Q: What does AM05 give for ZrTi3Si4 in Cc (remark: doubtful: it includes the strain energy of another functional's geometry)?
A: The ΔEf is -0.90 eV atom⁻¹.

Q: What does PET-MAD-S 1.6 (machine-learned potential) give for NaGaS2 in I-42d?
A: The ΔEf is -1.16 eV atom⁻¹.

Q: What does PW91 give for Ru2CoIrSi8 in R3m (remark: doubtful: it includes the strain energy of another functional's geometry)?
A: The ΔEf is -0.30 eV atom⁻¹.

Task: estimate the PBE+U result for Mn3CaBa2O6 in Fmmm.
Answer: ΔEf -2.35 eV atom⁻¹

Task: estimate the SevenNet-l3i5+D3(BJ) (machine-learned potential) result for Y2La2N3F3 in Pm.
Answer: ΔEf -2.62 eV atom⁻¹

Q: What does LDA give for NiHgO4 in Amm2?
A: The ΔEf is -0.47 eV atom⁻¹.

Task: estimate the PBEsol result for CrTiCN in Cm.
Answer: ΔEf -0.86 eV atom⁻¹

Q: What does r2SCAN+rVV10 give for Al2GaP3 in Imm2?
A: The ΔEf is -0.65 eV atom⁻¹.

Task: estimate the PBEsol result for Sn3ZrS6Se2 in Cm.
Answer: ΔEf -0.65 eV atom⁻¹

Q: What does PET-MAD-S 1.6 (machine-learned potential) give for Y2GaBP4 in Pm?
A: The ΔEf is -0.82 eV atom⁻¹.

Q: What does r2SCAN give for CuSbCl4 in P2/m (remark: doubtful: it includes the strain energy of another functional's geometry)?
A: The ΔEf is -0.76 eV atom⁻¹.

Q: What does LDA give for Pb2SnRuO6 in P4/mmm?
A: The ΔEf is -1.44 eV atom⁻¹.

Q: What does r2SCAN give for SnSi5C6 in P31m?
A: The ΔEf is -0.15 eV atom⁻¹.

Task: estimate the r2SCAN result for Mg3CdS2Te2 in Cmm2.
Answer: ΔEf -1.14 eV atom⁻¹

Task: estimate the r2SCAN result for NiCo5W2Ti2 in P4/mmm (remark: doubtful: it includes the strain energy of another functional's geometry).
Answer: ΔEf -0.08 eV atom⁻¹

Task: estimate the PET-OMat-S (machine-learned potential) result for GaCo2Nb in P4/mmm.
Answer: ΔEf -0.21 eV atom⁻¹